Computed values

r2SCAN on r2SCAN+rVV10 geometries run on pristine Cu(111), N atom (bonded to 2 C and W, and to Cu of the surface; one of 2 alike) of intact adsorbed W(NtBu)2(NMe2)2, coverage 0.67 × 10¹⁴ cm⁻² finished: Bader charge on N in the ground state = -1.21 e, Bader charge of N with the core hole (hole charge included) = -1.18 e, Bader electrons gained by the adsorbate upon core-hole creation (overestimates the charge transfer) = 0.62